Simulation summary

α-Al2O3, C_{Al} center, total spin moment of 1 μB in the +2 charge state and 0 μB in the +1 charge state by DD-r2SCAN (remark: such values missed their lab check) → 0 K emission peak width (FWHM) for capture of a CBM electron by the +2 charge state 0.82 eV